Crystal  Symmetry  Method  Remark  Result
C13H7F6N5  C2/c  HSE06  -  computed band gap 4.1 eV
HgNp2Br6  P-31m  r²SCAN+rVV10  -  convex hull distance ΔE_hull 172 meV atom⁻¹; energy of cohesion 3.73 eV atom⁻¹; calculated density 5.34 g/cm^3; SOC-corrected formation energy -1.500 eV atom⁻¹
Mg3NiIn3Ge2  P-62m  r2SCAN  -  per-atom electron population of the occupied Ge(4s) states 1.5; occupied Ge 4s band center relative to the Fermi level -8.58 eV; per-atom electron population of the occupied Ge(4p) states 3.6; occupied Ge 4p band center relative to the Fermi level -2.93 eV
Cs2KUCl6  Fm-3m  r²SCAN+U  -  magnetisation μ_0M 0.094 T
h-YbMnO3  -  r²SCAN+U shifted to the HSE06 gap  -  computed absorption onset energy minus bandgap 0.04 eV; photon energy at which the direct absorption coefficient reaches 10 μm⁻¹ 3.17 eV; optical absorption coefficient for vertical transitions at a wavelength of 589 nm 0.00 per μm; maximum theoretical PV efficiency for a 0.5-micrometer-thick absorber (direct absorption only) 9.5 %
BaZn2Ge2  I4/mmm  r2SCAN  -  mean atoms-in-molecules (AIM) basin volume for Ba 25.5 Å3; mean atoms-in-molecules (AIM) basin volume for Zn 17.0 Å3; mean atoms-in-molecules (AIM) basin volume for Ge 24.3 Å3
Ta2Nb5Mo4  C2/m  r2SCAN  -  lightness (L*) 81; CIELAB a* (+ red, − green) 1; CIE 1976 b* coordinate 2; metric chroma C*_ab 2
ordered TlBr0.25Cl0.75  Pmmm  r²SCAN+rVV10  -  principal EFG component V_zz at the Br site -1.09 ×10²¹ V/m²; asymmetry parameter η of the Br EFG tensor 0.15; Br quadrupolar coupling magnitude 8.16 MHz; highest nuclear quadrupole resonance frequency of bromine 4.09 MHz
K6SrCl8  Fm-3m  r²SCAN+rVV10  -  mean atoms-in-molecules (AIM) basin volume for K 21.5 Å3; mean atoms-in-molecules (AIM) basin volume for Sr 18.3 Å3; mean atoms-in-molecules (AIM) basin volume for Cl 38.2 Å3
Nb2MoSe6  C2/m  r²SCAN+rVV10  metallic, and in good metals electrons carry most of the heat  B/G 1.81; longitudinal speed of sound 3.38 km/s; speed of sound (transverse waves) 1.90 km/s; Debye-averaged speed of sound 2.12 km/s; Debye characteristic temperature 225 K; κ_min 0.51 W/(m·K)
Ag2Zn  I4/mmm  r2SCAN  -  ε″ (interband, 3 eV) 6.0; ε″ (interband, 5 eV) 3.6
cubic perovskite RbHgF3  -  r2SCAN  -  pressure coefficient of the band gap dE_g/dP -9.4 meV/GPa; computed dE_g/d ln V 0.57 eV; computed direct band gap deformation potential ∂E_g,dir/∂ln V -6.86 eV; modulus of hydrostatic compression 60.5 GPa